| Formula | Symmetry | System | experiment | Method | Remark | low-frequency dielectric constant |
|---|---|---|---|---|---|---|
| Sr$_2$ScTaO$_6$ | R-3 | - | - | r²SCAN+D3(BJ)-ATM | - | 38 |
| Li$_2$MgZnH$_6$ | R3 | at 6 GPa | - | N12 | - | 13 |
| RaCaBr$_4$ | C2/m | - | - | r²SCAN+D4 | - | 16 |
| Ba$_2$SrCaS$_4$ | Cmmm | - | - | GGA-PBEsol | - | 19 |
| Ba2Cu3AgO4 | C2/m | +2% uniaxial strain along [010], other dimensions held | - | GGA-PBEsol | - | 18 |
| NaLiHfF$_6$ | P312 | - | - | r²SCAN | - | 8 |
| zinc-blende MgSe | F-43m | +2.4% biaxial strain in the (111) plane | - | GGA-PBEsol | - | 7 |
| CsKNa$_2$Te$_2$ | P4mm | - | - | GGA-PBEsol | - | 10 |
| lithium thiophosphate (Li$_3$PS$_4$) | I-42m | on the lattice of Li3PSe4 | - | GGA-PBEsol | - | 17 |
| Rb$_2$TeO$_2$F$_4$ | C2/m | - | - | r²SCAN | - | 6 |
| Al2CO | I-42d | - | - | GGA-PBEsol | - | 12 |
| BCT-zinc oxide | - | - | ZnO (P63mc): static permittivity = 8.5 (300 K) | r²SCAN | doubtful | 9 |